DFT results

Q: What does HSE06 give for the (10-10) surface of CaLa2ZrO6 (R-3) (6.9 Å film)?
A: The electron affinity χ is 1.65 eV.

Task: estimate the r²SCAN+D4 result for the (11-20) surface of Ba2AuO2Br (R-3m) (4.3 Å film).
Answer: electron affinity χ 0.90 eV